Computed values

Formula  Case  Method  Remark  Result
V-substituted 2H-WSe2 (P63/mmc, 12.5% of the W sublattice, 2.0×10²¹ dopants/cm³)  layered bulk crystal, periodically repeated neutral dopants, lattice parameters fixed at the undoped r2SCAN+rVV10 values  r²SCAN on r²SCAN+rVV10 geometries  not checked against measurements  SOC correction to EV − EF in a rigid-band model of the pristine host at equal hole density -0.028 eV
In2O3:Ge (Ia-3, [Ge] = 4.8×10²⁰ cm⁻³, 1.56% of In sites)  ordered neutral dopant array, site with 6 oxygen neighbours, undoped r2SCAN cell, site symmetry -3  DFT (r2SCAN)  not checked against measurements; another form is close in energy, and other methods may prefer it  Δ(EF − E_CBM) on switching on spin-orbit coupling for the pristine host in the rigid-band approximation (RBA) at the same n-type carrier density -0.001 eV
heavily selenium-doped 3C-SiC (F-43m, doping concentration 1.5×10²¹ cm⁻³, 3.12% C-site substitution)  periodic arrangement of neutral dopant atoms, cell size and shape as in the undoped r2SCAN bulk  DFT (r2SCAN)  not checked against measurements  Δ(EF − E_CBM) on switching on spin-orbit coupling for the pristine host in the rigid-band approximation (RBA) at the same n-type carrier density 0.000 eV